Calculations on trigonal HfLi<sub>2</sub>MgNb<sub>2</sub>O<sub>18</sub>W<sub>3</sub> in #143 with r2SCAN yield a crystallographic density D<sub>x</sub> of 6.44 g/cc, an energy above the convex hull of competing phases of 42 meV per atom and an E<sub>coh</sub> per atom of 6.37 eV/atom.
With r2SCAN+rVV10, we obtain for monoclinic GeSc<sub>5</sub>Te<sub>5</sub> in #12 a crystallographic density D<sub>x</sub> of 5.39 g/cc, an energy above the convex hull of competing phases of 17 meV per atom, an E<sub>coh</sub> per atom of 4.78 eV/atom and an electronic density of states at the Fermi level N(E<sub>F</sub>) of 0.27 per eV per atom.
With vdW-DF3-opt2, we obtain for monoclinic S<sub>6</sub>Sn<sub>3</sub>Te in #5 a crystallographic density D<sub>x</sub> of 4.38 g/cc and an energy above the convex hull of competing phases of 36 meV per atom.
With r2SCAN+rVV10, we obtain for rhombohedral Au<sub>3</sub>K<sub>2</sub>P<sub>2</sub>Rb in #166 a crystallographic density D<sub>x</sub> of 6.42 g/cc, an energy above the convex hull of competing phases of -13 meV per atom and an E<sub>coh</sub> per atom of 3.21 eV/atom.
With r2SCAN, we obtain for BaOs2Si2 in Fddd a crystallographic density D<sub>x</sub> of 9.30 g/cc, an energy above the convex hull of competing phases of -122 meV per atom, an E<sub>coh</sub> per atom of 6.07 eV/atom and an electronic density of states at the Fermi level N(E<sub>F</sub>) of 0.25 per eV per atom.
With r2SCAN, we obtain for LaZnSi in P-6m2 a crystallographic density D<sub>x</sub> of 5.69 g/cc, an energy above the convex hull of competing phases of -34 meV per atom, an E<sub>coh</sub> per atom of 4.08 eV/atom and an electronic density of states at the Fermi level N(E<sub>F</sub>) of 0.61 per eV per atom.
Calculations on trigonal O<sub>8</sub>W<sub>2</sub>Zr with r2SCAN yield a crystallographic density D<sub>x</sub> of 5.53 g/cc, an energy above the convex hull of competing phases of 49 meV per atom and an E<sub>coh</sub> per atom of 6.69 eV/atom. Experiment gives O8W2Zr (P213) a density of 5.08 g/cm³.
With r2SCAN, we obtain for rhombohedral AlAsSi<sub>2</sub> in #160 a crystallographic density D<sub>x</sub> of 3.05 g/cc, an E<sub>coh</sub> per atom of 4.23 eV/atom and an electronic density of states at the Fermi level N(E<sub>F</sub>) of 0.063 per eV per atom.